DFT results

When Ga2 Si1 Te1 [I-42d, No. 122] is calculated with r²SCAN, the r2SCAN phonon thermal conductivity in the a direction at room temperature from Boltzmann transport theory is 12.24 W m-1 K-1, the phonon thermal conductivity along b at room temperature from r²SCAN Boltzmann transport calculations is 12.24 W m-1 K-1, the c-axis lattice thermal conductivity at room temperature from the Boltzmann transport equation with r2SCAN is 10.89 W m-1 K-1, the cutoff MFP giving half of the total lattice thermal conductivity at room temperature by the BTE with the r2SCAN meta-GGA is 155.2 nm, the direction-averaged phonon thermal conductivity of the isotopically pure crystal at room temperature from the Boltzmann transport equation with r2SCAN is 12.17 W m-1 K-1 and the 4ph scattering rate Γ$_{4ph}$ normalised by the total rate for heat-carrying modes at room temperature (BTE with r2SCAN force constants) is 10.0 %.

We ran r2SCAN+rVV10 on Mo1 N5 Ra5 [C2/m, No. 12] and found that its r2SCAN phonon thermal conductivity in the a direction at room temperature from Boltzmann transport theory is 1.91 W m-1 K-1, its phonon thermal conductivity along b at room temperature from r²SCAN Boltzmann transport calculations is 1.88 W m-1 K-1, its c-axis lattice thermal conductivity at room temperature from the Boltzmann transport equation with r2SCAN is 0.90 W m-1 K-1, its cutoff MFP giving half of the total lattice thermal conductivity at room temperature by the BTE with the r2SCAN meta-GGA is 50.5 nm, its direction-averaged phonon thermal conductivity of the isotopically pure crystal at room temperature from the Boltzmann transport equation with r2SCAN is 1.56 W m-1 K-1 and its 4ph scattering rate Γ$_{4ph}$ normalised by the total rate for heat-carrying modes at room temperature (BTE with r2SCAN force constants) is 6.2 %.

We ran r2SCAN+D4 on 1T-HfS$_2$ [P-3m1, No. 164] and found that its r2SCAN phonon thermal conductivity in the a direction at room temperature from Boltzmann transport theory is 18.57 W m-1 K-1, its phonon thermal conductivity along b at room temperature from r²SCAN Boltzmann transport calculations is 18.57 W m-1 K-1, its c-axis lattice thermal conductivity at room temperature from the Boltzmann transport equation with r2SCAN is 1.97 W m-1 K-1, its 4ph scattering rate Γ$_{4ph}$ normalised by the total rate for heat-carrying modes at room temperature (BTE with r2SCAN force constants) is 7.1 %, its cutoff MFP giving half of the total lattice thermal conductivity at room temperature by the BTE with the r2SCAN meta-GGA is 84.0 nm and its direction-averaged phonon thermal conductivity of the isotopically pure crystal at room temperature from the Boltzmann transport equation with r2SCAN is 13.12 W m-1 K-1.

When Ba1 O6 Ta2 [Cmcm, No. 63] is calculated with r²SCAN, the r2SCAN phonon thermal conductivity in the a direction at room temperature from Boltzmann transport theory is 5.62 W m-1 K-1, the phonon thermal conductivity along b at room temperature from r²SCAN Boltzmann transport calculations is 1.69 W m-1 K-1, the c-axis lattice thermal conductivity at room temperature from the Boltzmann transport equation with r2SCAN is 1.70 W m-1 K-1, the cutoff MFP giving half of the total lattice thermal conductivity at room temperature by the BTE with the r2SCAN meta-GGA is 7.0 nm, the direction-averaged phonon thermal conductivity of the isotopically pure crystal at room temperature from the Boltzmann transport equation with r2SCAN is 3.01 W m-1 K-1 and the 4ph scattering rate Γ$_{4ph}$ normalised by the total rate for heat-carrying modes at room temperature (BTE with r2SCAN force constants) is 10.4 %.

We ran r2SCAN+rVV10 on pyrite-type MgSe2 [Pa-3] and found that its r2SCAN phonon thermal conductivity in the a direction at room temperature from Boltzmann transport theory is 7.39 W m-1 K-1, its phonon thermal conductivity along b at room temperature from r²SCAN Boltzmann transport calculations is 7.39 W m-1 K-1, its c-axis lattice thermal conductivity at room temperature from the Boltzmann transport equation with r2SCAN is 7.39 W m-1 K-1, its cutoff MFP giving half of the total lattice thermal conductivity at room temperature by the BTE with the r2SCAN meta-GGA is 42.0 nm, its direction-averaged phonon thermal conductivity of the isotopically pure crystal at room temperature from the Boltzmann transport equation with r2SCAN is 7.99 W m-1 K-1 and its 4ph scattering rate Γ$_{4ph}$ normalised by the total rate for heat-carrying modes at room temperature (BTE with r2SCAN force constants) is 10.0 %.

We ran r²SCAN on Ag1 Sc1 Se2 [P2$_1$2$_1$2$_1$, No. 19] and found that its r2SCAN phonon thermal conductivity in the a direction at room temperature from Boltzmann transport theory is 0.91 W m-1 K-1, its phonon thermal conductivity along b at room temperature from r²SCAN Boltzmann transport calculations is 0.63 W m-1 K-1, its c-axis lattice thermal conductivity at room temperature from the Boltzmann transport equation with r2SCAN is 0.85 W m-1 K-1, its cutoff MFP giving half of the total lattice thermal conductivity at room temperature by the BTE with the r2SCAN meta-GGA is 6.2 nm, its direction-averaged phonon thermal conductivity of the isotopically pure crystal at room temperature from the Boltzmann transport equation with r2SCAN is 0.80 W m-1 K-1 and its 4ph scattering rate Γ$_{4ph}$ normalised by the total rate for heat-carrying modes at room temperature (BTE with r2SCAN force constants) is 15.8 %.

When Br1 Lu1 O1 [P4/nmm, No. 129] is calculated with r2SCAN+rVV10, the r2SCAN phonon thermal conductivity in the a direction at room temperature from Boltzmann transport theory is 7.78 W m-1 K-1, the phonon thermal conductivity along b at room temperature from r²SCAN Boltzmann transport calculations is 7.78 W m-1 K-1, the c-axis lattice thermal conductivity at room temperature from the Boltzmann transport equation with r2SCAN is 0.74 W m-1 K-1, the cutoff MFP giving half of the total lattice thermal conductivity at room temperature by the BTE with the r2SCAN meta-GGA is 8.6 nm, the direction-averaged phonon thermal conductivity of the isotopically pure crystal at room temperature from the Boltzmann transport equation with r2SCAN is 5.46 W m-1 K-1 and the Γ$_{4ph}$/Γ$_{total}$ of heat-carrying phonons (r2SCAN+vdW, 300 K) is 13.5 %.

We ran r²SCAN on Ir1 O5 Ra2 [Pnma, No. 62] (remark: without scattering by spins) and found that its r2SCAN phonon thermal conductivity in the a direction at room temperature from Boltzmann transport theory is 1.41 W m-1 K-1, its phonon thermal conductivity along b at room temperature from r²SCAN Boltzmann transport calculations is 2.36 W m-1 K-1, its c-axis lattice thermal conductivity at room temperature from the Boltzmann transport equation with r2SCAN is 1.08 W m-1 K-1, its direction-averaged phonon thermal conductivity of the isotopically pure crystal at room temperature from the Boltzmann transport equation with r2SCAN is 1.62 W m-1 K-1 and its r2SCAN-BTE phonon thermal conductivity at room temperature, maximised over all directions is 2.36 W m-1 K-1.

We ran r²SCAN on In1 S4 Sc2 [Fd-3m, No. 227] (remark: without scattering by electrons; metallic, and in good metals electrons carry most of the heat; the lattice part leaves out scattering by electrons, so may be too high) and found that its r2SCAN phonon thermal conductivity in the a direction at room temperature from Boltzmann transport theory is 3.68 W m-1 K-1, its phonon thermal conductivity along b at room temperature from r²SCAN Boltzmann transport calculations is 3.68 W m-1 K-1, its c-axis lattice thermal conductivity at room temperature from the Boltzmann transport equation with r2SCAN is 3.68 W m-1 K-1, its direction-averaged phonon thermal conductivity of the isotopically pure crystal at room temperature from the Boltzmann transport equation with r2SCAN is 3.69 W m-1 K-1 and its r2SCAN-BTE phonon thermal conductivity at room temperature, maximised over all directions is 3.68 W m-1 K-1.

We ran r²SCAN on Ca1 N2 Zr1 [R-3m, No. 166] and found that its r2SCAN phonon thermal conductivity in the a direction at room temperature from Boltzmann transport theory is 14.72 W m-1 K-1, its phonon thermal conductivity along b at room temperature from r²SCAN Boltzmann transport calculations is 14.72 W m-1 K-1, its c-axis lattice thermal conductivity at room temperature from the Boltzmann transport equation with r2SCAN is 8.64 W m-1 K-1, its cutoff MFP giving half of the total lattice thermal conductivity at room temperature by the BTE with the r2SCAN meta-GGA is 20.5 nm, its direction-averaged phonon thermal conductivity of the isotopically pure crystal at room temperature from the Boltzmann transport equation with r2SCAN is 13.01 W m-1 K-1 and its 4ph scattering rate Γ$_{4ph}$ normalised by the total rate for heat-carrying modes at room temperature (BTE with r2SCAN force constants) is 8.3 %.

We ran r²SCAN on Ca1 Lu2 O4 [Cmcm, No. 63] and found that its r2SCAN phonon thermal conductivity in the a direction at room temperature from Boltzmann transport theory is 10.05 W m-1 K-1, its phonon thermal conductivity along b at room temperature from r²SCAN Boltzmann transport calculations is 5.64 W m-1 K-1, its c-axis lattice thermal conductivity at room temperature from the Boltzmann transport equation with r2SCAN is 5.15 W m-1 K-1, its cutoff MFP giving half of the total lattice thermal conductivity at room temperature by the BTE with the r2SCAN meta-GGA is 23.7 nm, its direction-averaged phonon thermal conductivity of the isotopically pure crystal at room temperature from the Boltzmann transport equation with r2SCAN is 6.96 W m-1 K-1 and its 4ph scattering rate Γ$_{4ph}$ normalised by the total rate for heat-carrying modes at room temperature (BTE with r2SCAN force constants) is 10.9 %.

We ran r²SCAN on Mg1 Mn1 O6 Ti2 [R3, No. 146] (remark: without scattering by spins) and found that its r2SCAN phonon thermal conductivity in the a direction at room temperature from Boltzmann transport theory is 8.61 W m-1 K-1, its phonon thermal conductivity along b at room temperature from r²SCAN Boltzmann transport calculations is 8.61 W m-1 K-1, its c-axis lattice thermal conductivity at room temperature from the Boltzmann transport equation with r2SCAN is 7.53 W m-1 K-1, its direction-averaged phonon thermal conductivity of the isotopically pure crystal at room temperature from the Boltzmann transport equation with r2SCAN is 8.28 W m-1 K-1 and its r2SCAN-BTE phonon thermal conductivity at room temperature, maximised over all directions is 8.61 W m-1 K-1.

We ran r²SCAN on KNbSi2O7 [P4bm] and found that its r2SCAN phonon thermal conductivity in the a direction at room temperature from Boltzmann transport theory is 2.25 W m-1 K-1, its phonon thermal conductivity along b at room temperature from r²SCAN Boltzmann transport calculations is 2.25 W m-1 K-1, its c-axis lattice thermal conductivity at room temperature from the Boltzmann transport equation with r2SCAN is 1.57 W m-1 K-1, its cutoff MFP giving half of the total lattice thermal conductivity at room temperature by the BTE with the r2SCAN meta-GGA is 3.2 nm, its direction-averaged phonon thermal conductivity of the isotopically pure crystal at room temperature from the Boltzmann transport equation with r2SCAN is 2.06 W m-1 K-1 and its 4ph scattering rate Γ$_{4ph}$ normalised by the total rate for heat-carrying modes at room temperature (BTE with r2SCAN force constants) is 23.9 %.

When Be1 Cd1 Se2 [Pna2$_1$, No. 33] is calculated with r²SCAN, the r2SCAN phonon thermal conductivity in the a direction at room temperature from Boltzmann transport theory is 6.08 W m-1 K-1, the phonon thermal conductivity along b at room temperature from r²SCAN Boltzmann transport calculations is 7.13 W m-1 K-1, the c-axis lattice thermal conductivity at room temperature from the Boltzmann transport equation with r2SCAN is 6.73 W m-1 K-1, the cutoff MFP giving half of the total lattice thermal conductivity at room temperature by the BTE with the r2SCAN meta-GGA is 258.0 nm, the direction-averaged phonon thermal conductivity of the isotopically pure crystal at room temperature from the Boltzmann transport equation with r2SCAN is 6.79 W m-1 K-1 and the 4ph scattering rate Γ$_{4ph}$ normalised by the total rate for heat-carrying modes at room temperature (BTE with r2SCAN force constants) is 9.8 %.

We ran r²SCAN on Al5 Bi3 O12 [Ia-3d, No. 230] and found that its r2SCAN phonon thermal conductivity in the a direction at room temperature from Boltzmann transport theory is 2.19 W m-1 K-1, its phonon thermal conductivity along b at room temperature from r²SCAN Boltzmann transport calculations is 2.19 W m-1 K-1, its c-axis lattice thermal conductivity at room temperature from the Boltzmann transport equation with r2SCAN is 2.19 W m-1 K-1, its cutoff MFP giving half of the total lattice thermal conductivity at room temperature by the BTE with the r2SCAN meta-GGA is 12.7 nm, its direction-averaged phonon thermal conductivity of the isotopically pure crystal at room temperature from the Boltzmann transport equation with r2SCAN is 2.20 W m-1 K-1 and its 4ph scattering rate Γ$_{4ph}$ normalised by the total rate for heat-carrying modes at room temperature (BTE with r2SCAN force constants) is 20.3 %.

When Ca2 Hf3 O8 [C2/m, No. 12] is calculated with r²SCAN, the r2SCAN phonon thermal conductivity in the a direction at room temperature from Boltzmann transport theory is 5.64 W m-1 K-1, the phonon thermal conductivity along b at room temperature from r²SCAN Boltzmann transport calculations is 7.20 W m-1 K-1, the c-axis lattice thermal conductivity at room temperature from the Boltzmann transport equation with r2SCAN is 9.02 W m-1 K-1, the cutoff MFP giving half of the total lattice thermal conductivity at room temperature by the BTE with the r2SCAN meta-GGA is 60.3 nm, the direction-averaged phonon thermal conductivity of the isotopically pure crystal at room temperature from the Boltzmann transport equation with r2SCAN is 7.18 W m-1 K-1 and the 4ph scattering rate Γ$_{4ph}$ normalised by the total rate for heat-carrying modes at room temperature (BTE with r2SCAN force constants) is 3.8 %.

When MgP4 [P21/c] is calculated with r²SCAN, the r2SCAN phonon thermal conductivity in the a direction at room temperature from Boltzmann transport theory is 6.73 W m-1 K-1, the phonon thermal conductivity along b at room temperature from r²SCAN Boltzmann transport calculations is 7.76 W m-1 K-1, the c-axis lattice thermal conductivity at room temperature from the Boltzmann transport equation with r2SCAN is 8.83 W m-1 K-1, the cutoff MFP giving half of the total lattice thermal conductivity at room temperature by the BTE with the r2SCAN meta-GGA is 48.1 nm, the direction-averaged phonon thermal conductivity of the isotopically pure crystal at room temperature from the Boltzmann transport equation with r2SCAN is 7.73 W m-1 K-1 and the 4ph scattering rate Γ$_{4ph}$ normalised by the total rate for heat-carrying modes at room temperature (BTE with r2SCAN force constants) is 10.0 %.

We ran r²SCAN on BiTiRuO6 [P312] (remark: without scattering by spins) and found that its r2SCAN phonon thermal conductivity in the a direction at room temperature from Boltzmann transport theory is 3.05 W m-1 K-1, its phonon thermal conductivity along b at room temperature from r²SCAN Boltzmann transport calculations is 3.05 W m-1 K-1, its c-axis lattice thermal conductivity at room temperature from the Boltzmann transport equation with r2SCAN is 2.30 W m-1 K-1, its direction-averaged phonon thermal conductivity of the isotopically pure crystal at room temperature from the Boltzmann transport equation with r2SCAN is 2.80 W m-1 K-1 and its r2SCAN-BTE phonon thermal conductivity at room temperature, maximised over all directions is 3.05 W m-1 K-1.

We ran r2SCAN+rVV10 on CuPt-ordered Ga2AsP [R3m] and found that its r2SCAN phonon thermal conductivity in the a direction at room temperature from Boltzmann transport theory is 44.28 W m-1 K-1, its phonon thermal conductivity along b at room temperature from r²SCAN Boltzmann transport calculations is 44.28 W m-1 K-1, its c-axis lattice thermal conductivity at room temperature from the Boltzmann transport equation with r2SCAN is 40.50 W m-1 K-1, its cutoff MFP giving half of the total lattice thermal conductivity at room temperature by the BTE with the r2SCAN meta-GGA is 361.5 nm, its direction-averaged phonon thermal conductivity of the isotopically pure crystal at room temperature from the Boltzmann transport equation with r2SCAN is 44.22 W m-1 K-1 and its 4ph scattering rate Γ$_{4ph}$ normalised by the total rate for heat-carrying modes at room temperature (BTE with r2SCAN force constants) is 8.4 %. In experiments on GaP0.5As0.5 (alloy, F-43m), the thermal conductivity is 0.14 W/(cm K), or 14 W/(m K) (polycrystal, 273 K, Te-, Se- or Si-doped, n = 2-4e18 cm-3).

We ran r²SCAN on Ag2 B1 Ga1 Se4 [I-4, No. 82] and found that its r2SCAN phonon thermal conductivity in the a direction at room temperature from Boltzmann transport theory is 0.76 W m-1 K-1, its phonon thermal conductivity along b at room temperature from r²SCAN Boltzmann transport calculations is 0.76 W m-1 K-1, its c-axis lattice thermal conductivity at room temperature from the Boltzmann transport equation with r2SCAN is 0.56 W m-1 K-1, its cutoff MFP giving half of the total lattice thermal conductivity at room temperature by the BTE with the r2SCAN meta-GGA is 4.2 nm, its direction-averaged phonon thermal conductivity of the isotopically pure crystal at room temperature from the Boltzmann transport equation with r2SCAN is 0.70 W m-1 K-1 and its 4ph scattering rate Γ$_{4ph}$ normalised by the total rate for heat-carrying modes at room temperature (BTE with r2SCAN force constants) is 27.0 %.

When Ga1 Li1 S1 Te1 [I2$_1$2$_1$2$_1$, No. 24] is calculated with r2SCAN+rVV10, the r2SCAN phonon thermal conductivity in the a direction at room temperature from Boltzmann transport theory is 4.71 W m-1 K-1, the phonon thermal conductivity along b at room temperature from r²SCAN Boltzmann transport calculations is 5.13 W m-1 K-1, the c-axis lattice thermal conductivity at room temperature from the Boltzmann transport equation with r2SCAN is 5.71 W m-1 K-1, the cutoff MFP giving half of the total lattice thermal conductivity at room temperature by the BTE with the r2SCAN meta-GGA is 66.2 nm, the direction-averaged phonon thermal conductivity of the isotopically pure crystal at room temperature from the Boltzmann transport equation with r2SCAN is 5.31 W m-1 K-1 and the 4ph scattering rate Γ$_{4ph}$ normalised by the total rate for heat-carrying modes at room temperature (BTE with r2SCAN force constants) is 9.8 %.

When zinc-blende GaP [F-43m] is calculated with r2SCAN+rVV10, the r2SCAN phonon thermal conductivity in the a direction at room temperature from Boltzmann transport theory is 106.37 W m-1 K-1, the phonon thermal conductivity along b at room temperature from r²SCAN Boltzmann transport calculations is 106.37 W m-1 K-1, the c-axis lattice thermal conductivity at room temperature from the Boltzmann transport equation with r2SCAN is 106.37 W m-1 K-1, the cutoff MFP giving half of the total lattice thermal conductivity at room temperature by the BTE with the r2SCAN meta-GGA is 718.1 nm, the direction-averaged phonon thermal conductivity of the isotopically pure crystal at room temperature from the Boltzmann transport equation with r2SCAN is 118.70 W m-1 K-1 and the 4ph scattering rate Γ$_{4ph}$ normalised by the total rate for heat-carrying modes at room temperature (BTE with r2SCAN force constants) is 16.0 %. In the lab, GaP (F-43m) shows a thermal conductivity of 77 W/(m K) (zincblende, 298 K) and a thermal conductivity of 0.77 W/(cm K) (300 K, n-type).

When Be1 Te2 Zn1 [P-4m2, No. 115] is calculated with r²SCAN, the r2SCAN phonon thermal conductivity in the a direction at room temperature from Boltzmann transport theory is 21.24 W m-1 K-1, the phonon thermal conductivity along b at room temperature from r²SCAN Boltzmann transport calculations is 21.24 W m-1 K-1, the c-axis lattice thermal conductivity at room temperature from the Boltzmann transport equation with r2SCAN is 17.65 W m-1 K-1, the cutoff MFP giving half of the total lattice thermal conductivity at room temperature by the BTE with the r2SCAN meta-GGA is 109.3 nm, the direction-averaged phonon thermal conductivity of the isotopically pure crystal at room temperature from the Boltzmann transport equation with r2SCAN is 21.99 W m-1 K-1 and the 4-phonon to total scattering rate ratio τ$_{4ph}$⁻¹/τ$_{tot}$⁻¹ for heat-carrying modes at room temperature (r2SCAN) is 11.1 %.

We ran r2SCAN+rVV10 on La3 S6 Y1 [R-3, No. 148] and found that its r2SCAN phonon thermal conductivity in the a direction at room temperature from Boltzmann transport theory is 3.94 W m-1 K-1, its phonon thermal conductivity along b at room temperature from r²SCAN Boltzmann transport calculations is 3.94 W m-1 K-1, its c-axis lattice thermal conductivity at room temperature from the Boltzmann transport equation with r2SCAN is 3.11 W m-1 K-1, its cutoff MFP giving half of the total lattice thermal conductivity at room temperature by the BTE with the r2SCAN meta-GGA is 75.1 nm, its direction-averaged phonon thermal conductivity of the isotopically pure crystal at room temperature from the Boltzmann transport equation with r2SCAN is 3.67 W m-1 K-1 and its 4ph scattering rate Γ$_{4ph}$ normalised by the total rate for heat-carrying modes at room temperature (BTE with r2SCAN force constants) is 5.4 %.

We ran r2SCAN+rVV10 on Al1 B1 Cu2 S4 [I-4, No. 82] and found that its r2SCAN phonon thermal conductivity in the a direction at room temperature from Boltzmann transport theory is 7.35 W m-1 K-1, its phonon thermal conductivity along b at room temperature from r²SCAN Boltzmann transport calculations is 7.35 W m-1 K-1, its c-axis lattice thermal conductivity at room temperature from the Boltzmann transport equation with r2SCAN is 8.37 W m-1 K-1, its cutoff MFP giving half of the total lattice thermal conductivity at room temperature by the BTE with the r2SCAN meta-GGA is 184.2 nm, its direction-averaged phonon thermal conductivity of the isotopically pure crystal at room temperature from the Boltzmann transport equation with r2SCAN is 7.75 W m-1 K-1 and its 4ph scattering rate Γ$_{4ph}$ normalised by the total rate for heat-carrying modes at room temperature (BTE with r2SCAN force constants) is 9.0 %.

We ran r2SCAN+rVV10 on Al1 Te1 [P6$_3$/mmc, No. 194] and found that its r2SCAN phonon thermal conductivity in the a direction at room temperature from Boltzmann transport theory is 24.10 W m-1 K-1, its phonon thermal conductivity along b at room temperature from r²SCAN Boltzmann transport calculations is 24.10 W m-1 K-1, its c-axis lattice thermal conductivity at room temperature from the Boltzmann transport equation with r2SCAN is 1.75 W m-1 K-1, its cutoff MFP giving half of the total lattice thermal conductivity at room temperature by the BTE with the r2SCAN meta-GGA is 100.8 nm, its direction-averaged phonon thermal conductivity of the isotopically pure crystal at room temperature from the Boltzmann transport equation with r2SCAN is 18.78 W m-1 K-1 and its 4ph scattering rate Γ$_{4ph}$ normalised by the total rate for heat-carrying modes at room temperature (BTE with r2SCAN force constants) is 16.0 %.

When half-Heusler ScRhTe is calculated with r²SCAN, the r2SCAN phonon thermal conductivity in the a direction at room temperature from Boltzmann transport theory is 13.13 W m-1 K-1, the phonon thermal conductivity along b at room temperature from r²SCAN Boltzmann transport calculations is 13.13 W m-1 K-1, the c-axis lattice thermal conductivity at room temperature from the Boltzmann transport equation with r2SCAN is 13.13 W m-1 K-1, the cutoff MFP giving half of the total lattice thermal conductivity at room temperature by the BTE with the r2SCAN meta-GGA is 47.2 nm, the direction-averaged phonon thermal conductivity of the isotopically pure crystal at room temperature from the Boltzmann transport equation with r2SCAN is 13.38 W m-1 K-1 and the 4ph scattering rate Γ$_{4ph}$ normalised by the total rate for heat-carrying modes at room temperature (BTE with r2SCAN force constants) is 5.0 %.

We ran r²SCAN on Ag1 Li1 O1 [I4/mmm, No. 139] and found that its r2SCAN phonon thermal conductivity in the a direction at room temperature from Boltzmann transport theory is 5.15 W m-1 K-1, its phonon thermal conductivity along b at room temperature from r²SCAN Boltzmann transport calculations is 5.15 W m-1 K-1, its c-axis lattice thermal conductivity at room temperature from the Boltzmann transport equation with r2SCAN is 7.27 W m-1 K-1, its cutoff MFP giving half of the total lattice thermal conductivity at room temperature by the BTE with the r2SCAN meta-GGA is 43.7 nm, its direction-averaged phonon thermal conductivity of the isotopically pure crystal at room temperature from the Boltzmann transport equation with r2SCAN is 5.90 W m-1 K-1 and its 4ph scattering rate Γ$_{4ph}$ normalised by the total rate for heat-carrying modes at room temperature (BTE with r2SCAN force constants) is 14.8 %.

When F7 Li1 V2 [C2/c, No. 15] is calculated with r²SCAN (remark: without scattering by spins), the r2SCAN phonon thermal conductivity in the a direction at room temperature from Boltzmann transport theory is 1.89 W m-1 K-1, the phonon thermal conductivity along b at room temperature from r²SCAN Boltzmann transport calculations is 3.80 W m-1 K-1, the c-axis lattice thermal conductivity at room temperature from the Boltzmann transport equation with r2SCAN is 5.86 W m-1 K-1, the direction-averaged phonon thermal conductivity of the isotopically pure crystal at room temperature from the Boltzmann transport equation with r2SCAN is 3.84 W m-1 K-1 and the r2SCAN-BTE phonon thermal conductivity at room temperature, maximised over all directions is 5.87 W m-1 K-1.

We ran r²SCAN on Ag1 In1 Mg2 Te4 [I-42m, No. 121] and found that its r2SCAN phonon thermal conductivity in the a direction at room temperature from Boltzmann transport theory is 2.89 W m-1 K-1, its phonon thermal conductivity along b at room temperature from r²SCAN Boltzmann transport calculations is 2.89 W m-1 K-1, its c-axis lattice thermal conductivity at room temperature from the Boltzmann transport equation with r2SCAN is 2.75 W m-1 K-1, its cutoff MFP giving half of the total lattice thermal conductivity at room temperature by the BTE with the r2SCAN meta-GGA is 101.8 nm, its direction-averaged phonon thermal conductivity of the isotopically pure crystal at room temperature from the Boltzmann transport equation with r2SCAN is 2.88 W m-1 K-1 and its 4ph scattering rate Γ$_{4ph}$ normalised by the total rate for heat-carrying modes at room temperature (BTE with r2SCAN force constants) is 27.0 %.

We ran r²SCAN on In3 La1 N4 [Cm, No. 8] and found that its r2SCAN phonon thermal conductivity in the a direction at room temperature from Boltzmann transport theory is 19.07 W m-1 K-1, its phonon thermal conductivity along b at room temperature from r²SCAN Boltzmann transport calculations is 23.65 W m-1 K-1, its c-axis lattice thermal conductivity at room temperature from the Boltzmann transport equation with r2SCAN is 14.70 W m-1 K-1, its cutoff MFP giving half of the total lattice thermal conductivity at room temperature by the BTE with the r2SCAN meta-GGA is 45.9 nm, its direction-averaged phonon thermal conductivity of the isotopically pure crystal at room temperature from the Boltzmann transport equation with r2SCAN is 19.08 W m-1 K-1 and its 4ph scattering rate Γ$_{4ph}$ normalised by the total rate for heat-carrying modes at room temperature (BTE with r2SCAN force constants) is 5.0 %.

When Al1 Cu1 Se1 Te1 [Cc, No. 9] is calculated with r²SCAN, the r2SCAN phonon thermal conductivity in the a direction at room temperature from Boltzmann transport theory is 6.75 W m-1 K-1, the phonon thermal conductivity along b at room temperature from r²SCAN Boltzmann transport calculations is 6.03 W m-1 K-1, the c-axis lattice thermal conductivity at room temperature from the Boltzmann transport equation with r2SCAN is 7.28 W m-1 K-1, the cutoff MFP giving half of the total lattice thermal conductivity at room temperature by the BTE with the r2SCAN meta-GGA is 156.4 nm, the direction-averaged phonon thermal conductivity of the isotopically pure crystal at room temperature from the Boltzmann transport equation with r2SCAN is 6.82 W m-1 K-1 and the 4ph scattering rate Γ$_{4ph}$ normalised by the total rate for heat-carrying modes at room temperature (BTE with r2SCAN force constants) is 13.1 %.